Calculated properties

amorphous SiO2 with 4.1 Si-CH3 groups/nm², C atom (bonded to 2 N, and to Si of the surface) of intact adsorbed 1,3-dimethylimidazol-2-ylidene, coverage 0.69 × 10¹⁴ cm⁻² by r2SCAN ΔSCF on r2SCAN+rVV10 geometries (remark: not checked against measurements; one small patch, and a learned potential made the glass) => core-level C 1s binding-energy shift (relative to C bonded to 2 N in gaseous IMe) 1.37 eV, initial-state part of the C 1s shift (relative to C bonded to 2 N in gaseous IMe) 2.40 eV, final-state (screening) part of the C 1s shift (relative to C bonded to 2 N in gaseous IMe) -1.03 eV